Calculated properties

With r2SCAN, we obtain for Cl bound to the Al vacancy in V2AlC in P6_3/mmc (Cl in 3-fold V coordination) (remark: not checked against measurements) a ZPE-uncorrected E_bind(Cl_i–vacancy) with attraction taken as positive of 3.75 eV and a ZPE-corrected binding energy of interstitial chlorine to the vacancy (positive for attraction) of 3.77 eV. Calculations on Cl bound to the Ni vacancy in Ni2Al3 in P-3m1 (Cl in 4-fold Al coordination) with PBEsol on rescaled r2SCAN geometries (remark: not checked against measurements; the lowest interstitial has a host atom off its site, which may take a high barrier to reach; in the undisturbed crystal it would dissolve less, bind to vacancies much more strongly and perhaps move faster) yield a ZPE-uncorrected E_bind(Cl_i–vacancy) with attraction taken as positive of 1.31 eV and a Cl–vacancy binding energy (relative to interstitial Cl, positive for attraction, with r2SCAN ZPE correction) of 1.31 eV. With PBEsol on rescaled r2SCAN geometries, we obtain for Cl trapped at a vacancy in V in Im-3m (Cl next to 10 V) (remark: not checked against measurements; run without spin, though r2SCAN would give the crystal moments) a ZPE-uncorrected E_bind(Cl_i–vacancy) with attraction taken as positive of 2.53 eV and a Cl–vacancy binding energy (relative to interstitial Cl, positive for attraction, with r2SCAN ZPE correction) of 2.57 eV.